Computed values

otherwise hydrogen-covered silicon (110) face, band of the Si-H stretch of SiH bonded to Si (one mode per cell) at the reacting site after the step SiH2CH3* → SiH* + CH4(g) (at two bonded surface atoms (Si-SiH2CH3 and Si-H)), simulation cell of 1.3 nm²
functional: GGA-PBEsol
remark: the product may have lower forms
mean internuclear distance r of the bonds taking part in the stretch: 1.543 angstrom

amorphous SiO2 with 4.1 OH/nm², band of the O-H stretch of hydrogen-bonded OH bonded to Si (the higher in wavenumber of 2 such; one mode per cell) at the reacting site before the step O-H* + O-SiCl3* → (O)2SiCl2* + HCl (earlier: SiCl4 binds at O-H and loses Cl as HCl), simulation cell of 1.5 nm²
functional: GGA-PBEsol
remark: one small patch, and a learned potential made the glass
mean internuclear distance r of the bonds taking part in the stretch: 0.980 angstrom